Calculated properties

near-interface Si dangling bond with two Si and one Ge back-bonds in the HfO₂/SiO₂/Si-strained Si₀.₇₅Ge₀.₂₅(001) stack, 0.4 Å into the Si0.75Ge0.25 from interface 1, the upper (001) face of Si0.75Ge0.25 against SiO2, total charge 0, reaction: Si• + NH3 → Si-NH2 + H; LC-ωPBE + transition-state theory with a kT/h prefactor (remark: one path at one site in one model; the bonds that change differ from those named; the released atom ends up bonded, not free; not checked against measurements); log10 of the zero-point-corrected forward rate per second (at 125 °C) -0.3; log10 of the zero-point-corrected forward rate per second (at 400 °C) 5.3
near-interface Si dangling-bond defect backed by one N and two C at nitrided SiO₂ on 4H-SiC(112̄0), 0.6 Å into the 4H-SiC from interface 1, total charge 0, reaction: Si-H + NH3 → Si-NH2 + H2; RPBE + transition-state theory with a kT/h prefactor (remark: one path at one site in one model; the bonds that change differ from those named; not checked against measurements); log10 of the zero-point-corrected forward rate per second (at 125 °C) 2.7; log10 of the zero-point-corrected forward rate per second (at 400 °C) 7.1; log10 of the zero-point-corrected reverse rate per second (at 125 °C) -6.9; log10 of the zero-point-corrected reverse rate per second (at 400 °C) 1.4
missing O atom near the interface of amorphous SiO₂ with amorphous InGaZnO₄, atomistic model 2, 0.5 Å into the amorphous InGaZnO4 from interface 2, total charge 0, reaction: the O vacancy + H2 → 2 H on its cations; r2SCAN+rVV10 + transition-state theory with a kT/h prefactor (remark: one path at one site in one model; not checked against measurements); log10 of the zero-point-corrected forward rate per second (at 125 °C) -1.4; log10 of the zero-point-corrected forward rate per second (at 400 °C) 4.6; log10 of the zero-point-corrected reverse rate per second (at 125 °C) -13.6; log10 of the zero-point-corrected reverse rate per second (at 400 °C) -2.5
a Ga dangling bond (backed by three N) near the interface of SiO2 on the polar faces of Al0.25Ga0.75N, 0.6 Å into the Al0.25Ga0.75N from interface 1, the metal face, (0001), of Al0.25Ga0.75N against SiO2, total charge 0, reaction: Ga-F + H2O → Ga-OH + HF; r2SCAN + transition-state theory with a kT/h prefactor (remark: one path at one site in one model; not checked against measurements); log10 of the zero-point-corrected forward rate per second (at 125 °C) -1.5; log10 of the zero-point-corrected forward rate per second (at 400 °C) 4.6